tetragonal In4GeP2Te [I-42m] / DFT (r2SCAN) / elastic Debye temperature 245.1 K
rhombohedral AuPd4 [R-3m] / PET-OMat-S (machine-learned potential) / elastic Debye temperature 227.5 K
tetragonal Zr2WAl [P4/mmm] / DFT (r2SCAN) / elastic Debye temperature 331.0 K
trigonal CdMg2ZnS4 [P3m1] / optPBE-vdW / elastic Debye temperature 296.2 K
tetragonal BaLuTe2H [P4/mmm] / DFT (r2SCAN) / elastic Debye temperature 220.5 K
Ba4BiTe2I [I4/mmm] / DFT (r2SCAN) / elastic Debye temperature 160.8 K
tetragonal YTaN2O [P4mm], at p = 10 GPa / hybrid DFT (HSE06) / elastic Debye temperature 423.6 K
Ac2SH4 [R-3m] / DFT (r2SCAN) / elastic Debye temperature 316.2 K
orthorhombic In5BiSe4 [Immm] / DFT (r2SCAN) / elastic Debye temperature 190.3 K
CuAu-ordered In0.5Ga0.5P / DFT (r2SCAN) / elastic Debye temperature 364.1 K
tetragonal K2GaH5 [P4/mmm] / DFT (PBEsol) / elastic Debye temperature 358.5 K
orthorhombic Cu2NiSn3 [Cmmm] / DFT (r2SCAN) / elastic Debye temperature 263.6 K
monoclinic SrNi2In2 [C2/m] / DFT (r2SCAN) / elastic Debye temperature 243.4 K
L12 UIn3 / DFT (PBEsol) (remark: not the ground state) / elastic Debye temperature 242.3 K [experimental value: Debye temperature 174 K (AuCu3 type, powder, 0 K, calorimetric, approximate, not corrected for antiferromagnetic contribution, low-temperature specific heat)]
tetragonal VNi [I4_1/amd] / SevenNet-0 (machine-learned potential) / elastic Debye temperature 308.3 K
tetragonal Pd2AuAl [P4/mmm] / DFT (PBEsol) / elastic Debye temperature 284.1 K